Simulation summary

- tetragonal SnO, Sn-site Te, on 1 of 16 sublattice sites: LDA (remark: doubtful: it includes the strain energy of another functional's geometry) substitution energy 3.3 eV
- Mg-Pd-Ga-Al compound Mg4Pd2GaAl [P-6m2], Pd-site In (next to 3 Al and 8 Mg), on 1 of 8 sublattice sites: HSE06 (remark: doubtful) substitution energy 2.3 eV
- La-Fe-Al compound LaFeAl4 [Pmma], Al-site Cd (next to 6 Al, 2 Fe and 4 La), on 1 of 16 sublattice sites: r2SCAN substitution energy 0.8 eV
- Sc8C3O [R-3m], Sc-site Ta (next to 3 C), on 1 of 16 sublattice sites: PBEsol substitution energy -0.1 eV
- Ga2AlB2As5 [Cm], B-site C (site 1 of 2), on 1 of 12 sublattice sites: PBEsol (remark: doubtful) substitution energy 2.7 eV
- Co3Al3Si [R-3m], As substituting for Si, 1 in 4: MACE-MPA-0 (machine-learned potential) substitution energy 0.9 eV
- MgZn3Sn2O8 [C2/m], F substituting for O (next to 1 Mg, 2 Sn and 1 Zn), 1 in 16: PBEsol substitution energy 0.5 eV
- Ca2ScBiO6 (calcium scandium bismuth oxide) [P21/c], Bi-site Sb, on 1 of 4 sublattice sites: optB86b-vdW (remark: doubtful: it includes the strain energy of another functional's geometry) substitution energy -2.5 eV
- La8As3Se5 [R-3m], Se-site I (site 1 of 3), on 1 of 10 sublattice sites: HSE06 substitution energy 2.2 eV
- Au-Ag compound Au6Ag [P4/mmm], Ag-site Ni, on 1 of 4 sublattice sites: AM05 (remark: doubtful: it includes the strain energy of another functional's geometry) substitution energy 0.7 eV
- Hf-Co-Pt compound Hf5Co2Pt [Fmmm], Pt-site Pd, on 1 of 4 sublattice sites: MACE-MPA-0 (machine-learned potential) (remark: doubtful) substitution energy 1.0 eV
- Ca-Au-In-Ga compound Ca2Au3InGa4 [P-4m2], In-site Tl, on 1 of 4 sublattice sites: r2SCAN substitution energy 0.7 eV